Calculated properties

Calculations on Ti6VIr5 (Cmmm, no. 65) with r²SCAN yield a magnetic moment per atom of 0.00 μB/atom. Calculations on SiSe (Cmc21, no. 36) with optB86b-vdW yield a magnetic moment per atom of 0.00 μB/atom. With r²SCAN, we obtain for Cd2SbBr (I-42d, no. 122) a magnetic moment per atom of 0.00 μB/atom. Calculations on RaZnOSe (Cmcm) with HSE06 yield a magnetic moment per atom of 0.00 μB/atom.